{"formula": "orthorhombic ZrGe (zirconium monogermanide)", "sg": "Cmcm", "case": "(010) surface, slab thickness = 20.1 Å", "xc": "HSE06 hybrid DFT", "remark": "doubtful: it includes the strain energy of another functional's geometry", "surface energy per unit area [J/m2]": 1.56}
{"formula": "orthorhombic HgCdSTe", "sg": "I2_12_12_1", "case": "neutral missing mercury atom, vs. pure elements, 32 atoms/cell", "xc": "MACE-MPA-0 (machine-learned potential)", "E_form [eV]": 1.02}
{"formula": "rhombohedral ZrSHBr", "sg": "R3m", "case": "freestanding sheet, 1-layer", "xc": "HSEsol", "calculated smallest direct gap [eV]": 2.928}
{"formula": "Ta3MoSi2", "sg": "Fmm2", "case": "neutral Ta vacancy (next to 3 Mo, 4 Si and 8 Ta), 36-atom cell", "xc": "DFT (PBEsol)", "DOS near E_F (about ±0.4 eV) [states/eV per atom]": 0.661}
{"formula": "half-Heusler CuMgSb", "case": "silver-on-magnesium substitution, dopant: Ag, 25%", "xc": "DFT-LDA", "DOS near E_F (about ±0.4 eV) [states/eV per atom]": 0.233}
{"formula": "Ni3GaTe2", "sg": "P63/mmc", "case": "sheet, 2 layers", "xc": "DFT-LDA", "DOS near E_F (about ±0.2 eV) [states/eV per atom]": 0.636}
{"formula": "monoclinic ordered InSe0.5S0.5", "sg": "P2/m", "case": "(100) surface, slab thickness = 13.9 Å", "xc": "HSE03+SOC", "remark": "doubtful: it includes the strain energy of another functional's geometry", "surface energy per unit area [J/m2]": 0.73}
{"formula": "MoWZrS6", "case": "neutral missing sulfur atom (next to 1 Mo and 2 Zr) in a sheet, 27 atoms per supercell", "xc": "HSE06 hybrid DFT", "calculated width of the largest electronic gap close to E_F [eV]": 0.567, "calculated energy separation between the highest filled and lowest empty states [eV]": 0.151}
{"formula": "SrAg6In4", "sg": "P3", "case": "Tl substituting for In (11-fold site), 1 in 12", "xc": "AM05", "remark": "doubtful: it includes the strain energy of another functional's geometry", "substitution energy [eV]": 0.37}
{"formula": "trigonal Na2SnF6 (sodium hexafluorostannate)", "sg": "P-31m", "case": "oxygen-on-fluorine substitution, site fraction 1/36", "xc": "HSE06 hybrid DFT", "lattice parameter along the a axis [angstrom]": 5.500, "unit-cell edge length c [angstrom]": 4.780, "mean nearest-neighbor distance d_NN of the dopant site [angstrom]": 2.034, "relative change in mean atomic volume [%]": 0.436}
{"formula": "tetragonal InCd3", "sg": "P4/mmm", "case": "zinc-on-indium substitution, +0.8% equibiaxial strain parallel to (001), Zn doping level 25%", "xc": "r2SCAN+D3(BJ)", "remark": "doubtful", "DOS near E_F (about ±0.4 eV) [states/eV per atom]": 0.309}
{"formula": "tetragonal Rh2SrSiGe", "sg": "P4/nmm", "case": "(110) surface, slab thickness = 8.5 Å", "xc": "HSE06 hybrid DFT", "electron work function [eV]": 3.70}